First-principles data

compound & space group & case & theory & remark & defect formation energy [eV] \\
\hline
MgInBi & F-43m & In_Mg[0], relative to the pure elements, supercell of 24 atoms & SCAN & doubtful: it includes the strain energy of another functional's geometry & 0.75 \\
Ti4AgCu3Al4 & Amm2 & neutral Cu vacancy (site 2 of 2), 36-atom cell, from the pure elements & DFT (r2SCAN) & - & 1.62 \\